According to r2SCAN+rVV10, a (021)-oriented orthorhombic HgGeS surface (Pmmn) has a γ_surf of 0.32 J m⁻².

At the r2SCAN level, a (310)-oriented tetragonal Hf2NbSi2 surface (P4/mbm) shows a γ_surf of 2.52 J m⁻².

According to r2SCAN+rVV10, a (101)-oriented tetragonal PrAlSi surface (I41md) has a γ_surf of 1.45 J m⁻².

At the r2SCAN+rVV10 level, a (011)-oriented triclinic SrAs2S4 surface (P1) shows a γ_surf of 0.33 J m⁻².

According to r2SCAN, a (100)-oriented chalcopyrite zinc germanium arsenide surface has a γ_surf of 0.80 J m⁻².

According to r2SCAN, a (011)-oriented orthorhombic Sr2Au3Bi surface (Pmmn) has a γ_surf of 0.50 J m⁻².

At the r2SCAN+rVV10 level, a (30-1)-oriented monoclinic ordered MgSnAs0.5P1.5 surface (C2) shows a γ_surf of 0.89 J m⁻².

At the r2SCAN level, a (111)-oriented monoclinic K2SrTi10O22 surface (Cm) shows a γ_surf of 0.99 J m⁻².

At the r2SCAN+rVV10 level, a (10-13)-oriented hexagonal CaGaSn surface (P63/mmc) shows a γ_surf of 0.93 J m⁻².

At the r2SCAN level, a (20-21)-oriented hexagonal Ti3SnN2 surface (P63/mmc) shows a γ_surf of 1.41 J m⁻².

According to r2SCAN, a (11-21)-oriented hexagonal ThNiAl surface (P-62m) (non-spin-polarized) has a γ_surf of 1.44 J m⁻².

According to r2SCAN, the (113) surface of Au4Pb3 (Cmcm) has a γ_surf of 0.42 J m⁻².

At the r2SCAN level, a (110)-oriented cubic BaCu3Se3 surface (Pm-3n) shows a γ_surf of 0.44 J m⁻².

According to r2SCAN, the (110) surface of Sc2PdAl (Fm-3m) has a γ_surf of 1.25 J m⁻².

According to r2SCAN, a (001)-oriented tetragonal Sr2MnSbO6 surface (I4/m) (remark: may be polar) has a γ_surf of 1.29 J m⁻².

At the r2SCAN+rVV10 level, a (110)-oriented cubic AgCdSb surface (F-43m) shows a γ_surf of 0.70 J m⁻².

According to r2SCAN, the (110) surface of Zn2Sn2SbP3 (C2) (remark: may be polar) has a γ_surf of 0.70 J m⁻².

According to r2SCAN, a (10-14)-oriented rhombohedral Sc2GeS surface (R-3m) has a γ_surf of 0.76 J m⁻².

At the r2SCAN level, a (11-1)-oriented monoclinic LuTiTaO6 surface (P21/c) shows a γ_surf of 1.34 J m⁻².

At the r2SCAN level, a (111)-oriented monoclinic HfZr4N surface (C2/c) shows a γ_surf of 1.91 J m⁻².

According to r2SCAN, a (100)-oriented tetragonal SrGa3Ge surface (I4mm) has a γ_surf of 0.60 J m⁻².

According to r2SCAN, the (100) surface of Y4MgCu (F-43m) has a γ_surf of 1.09 J m⁻².

At the r2SCAN level, a (021)-oriented monoclinic InAl2P3 surface (Cc) shows a γ_surf of 1.11 J m⁻².

At the r2SCAN level, a (22-1)-oriented monoclinic LaMoO4 surface (P21/c) shows a γ_surf of 0.68 J m⁻².